Calculated properties

crystal; case; theory; remark; defect binding energy (positive if binding is favorable) relative to H_i placed 6.8 Å inside the Ge, with the Fermi energy at the VBM of Ge [eV]; H binding energy referenced to an interstitial site 6.8 Å inside the Ge (Fermi level at the center of the Ge bandgap, positive if favorable) [eV]; binding energy E_b vs. H_i located 6.8 Å into the Ge (E_F at the Ge CBM, positive = bound) [eV]
Ge dangling bond with two Ge back bonds and one O back bond near the Ge(001)/Al2O3 interface after H addition; 0.8 Å beneath the top (001) surface of Ge in contact with Al2O3, interface 1; r2SCAN; "one site in one model; a lower structure may be missing; not checked against measurements"; 2.05; 2.05; 1.87